r2SCAN on r2SCAN+rVV10 geometries run on m-ZrO2 (101) slab in vacuum (P21/c, 8 cation layers), with 2 adsorbed H2O per face in a 42 Å² surface unit cell (remark: not checked against measurements) finished: ΔE vs. bulk m-phase (P21/c) and free H2O at 0 K = 98.1 meV per cation